Simulation summary

## ordered Sr0.25Ca0.75S in P4/mmm, no. 123
LMBJ results
remark: doubtful
mean electron mass: 0.51 m_e

## NiCu5 in P2/m
r2SCAN+rVV10 results
energy of formation: 0.01 eV/atom